| Crystal | Case | Functional | Remark | ¹⁹F isotropic hfc constant [MHz] | Anisotropic ¹⁹F hyperfine constant b (A∥ = a + 2b) [MHz] | Spin-up minus spin-down electron count in the atom's Voronoi cell [electrons] |
|---|---|---|---|---|---|---|
| wurtzite GaN | F–P complex (F_N–P_N), charge +1, spin 1/2, about C1 symmetry, nucleus: F with 3 Ga at 1.99 to 2.29 Å, part of the defect, 2.53 Å from the atom with the most spin | DD-PBE0 on HSE06 geometries | this charge is never the stable one | 1085 | 102 | 0.106 |